Computed values

InGa2Al3Sb6 (space group P3m1, no. 156) by HSE => calculated energy gap 0.77 eV
TiPtSi (space group F-43m, no. 216), +3% (110) biaxial strain by HSE => calculated energy gap 1.31 eV
SrCN2 (space group C2/m) by TPSS => calculated energy gap 3.65 eV
K7NaSe4 (space group P-43m, no. 215) by HSE => calculated energy gap 3.02 eV
PbSi3CGe3 (space group Amm2, no. 38) by HSE12s => calculated energy gap 0.00 eV
LaIrPt (space group P-6m2, no. 187) by BLYP => calculated energy gap 0.00 eV
Rb2K3AgO2Te (space group Pmm2, no. 25) by HSE => calculated energy gap 2.58 eV
Sc2AlN3 (space group Immm, no. 71), P = 6 GPa by SCAN0 => calculated energy gap 2.50 eV
Cs4ZnSb2 (space group R-3m), on the lattice of Fr4ZnSb2 by GGA-PBEsol => calculated energy gap 0.83 eV
ScZn2SbO6 (space group R3, no. 146), uniaxial strain ∥ [0001]: +3.6%, transverse dimensions constant by HSE => calculated energy gap 4.24 eV
Ga4Se5S (space group Cm, no. 8) by HSE06+D3(BJ) => calculated energy gap 1.65 eV
anatase titanium dioxide (space group I41/amd, no. 141), under +1.5% shear between [001] and [100] by DD-r²SCANH => calculated energy gap 3.94 eV [measured: unstrained TiO2 (anatase, I41/amd): band gap = 3.2 eV]